Calculated properties

Ru3Co3Ni [I4mm], biaxially strained by -1.5% in the (001) plane | DFT (r2SCAN) (remark: doubtful) | mean atomic volume 12.1 Å³ per atom
CsNaInBi [R3m] | DFT (LDA) | mean atomic volume 38.1 Å³ per atom
Au5Co [Cmmm], no spin | DFT (r2SCAN) | mean atomic volume 16.4 Å³ per atom
Cu3HgTe4 [P-43m] | DFT (LDA) | mean atomic volume 22.4 Å³ per atom
Fe8Pt6CoPd [P-1], under 5 GPa pressure | DFT (PBEsol) | mean atomic volume 12.8 Å³ per atom
ThCuPO [P4/nmm], +1% biaxial strain in the (110) plane | GAM | mean atomic volume 15.9 Å³ per atom
GaIn2B2P4N [Imm2] | DFT (PBEsol) | mean atomic volume 16.0 Å³ per atom
BaZnGa2Ge [C2] | DFT (PBEsol) | mean atomic volume 21.7 Å³ per atom
Ru5Si3 [Cmmm] | DFT (PBEsol) | mean atomic volume 12.8 Å³ per atom
Pd5Au [P4/mmm] | PET-OMat-S (machine-learned potential) | mean atomic volume 15.7 Å³ per atom
Hg3Ga2O6 [R-3c] | SevenNet-0+D3(BJ) (machine-learned potential) | mean atomic volume 17.5 Å³ per atom
Nb5Ir7 [Pmm2], biaxially strained by +3.6% in the (001) plane | DFT (r2SCAN) | mean atomic volume 16.1 Å³ per atom
Cu2InGa4 [C2/m], biaxially strained by -3% in the (100) plane | SOGGA | mean atomic volume 16.1 Å³ per atom
C18H4Cl4As4S4 [P-1], +1.5% uniaxial strain along [001] | r2SCAN+D3(BJ) | mean atomic volume 16.0 Å³ per atom
NdNi4Cu [Cmmm], biaxially strained by +0.75% in the (001) plane | PET-OMat-S (machine-learned potential) | mean atomic volume 14.3 Å³ per atom
MgZn5O6 [C222] | rigid-ion Morse (force field) | mean atomic volume 11.7 Å³ per atom
Mg5S3Te2 [Immm] | r2SCAN+rVV10 | mean atomic volume 20.8 Å³ per atom
Mn3Fe3Co2Ni2 [P4mm], biaxially strained by -0.75% in the (001) plane | DFT (PBEsol) (remark: doubtful) | mean atomic volume 10.3 Å³ per atom
LaY2O4 [Cmcm], biaxially strained by +0.75% in the (001) plane | DFT (PBEsol) | mean atomic volume 14.6 Å³ per atom
Y3ZnGa2 [I4/mmm], -1.5% biaxial strain in the (001) plane | SevenNet-0 (machine-learned potential) | mean atomic volume 22.9 Å³ per atom
PbGe2Si5 [Pmm2], -1.2% [001] uniaxial strain | DFT (PBEsol) | mean atomic volume 22.6 Å³ per atom
Ca3RhCu [P21/m], biaxially strained by +1.6% in the (100) plane | DFT (PBEsol) | mean atomic volume 24.0 Å³ per atom
TaCo5Zn4 [P4/mmm] | hybrid DFT (HSE06) (remark: doubtful: the cell isn't fully relaxed) | mean atomic volume 13.5 Å³ per atom
Ag3Zn8 [C2/m] | hybrid DFT (HSE06) | mean atomic volume 15.4 Å³ per atom